Computed values

compound; symmetry; case; theory; remark; defect formation energy [eV]
Si7Ge2Sn5; Cm; neutral Si vacancy (site 1 of 7), relative to the pure elements, supercell of 42 atoms; r²SCAN; doubtful; 1.6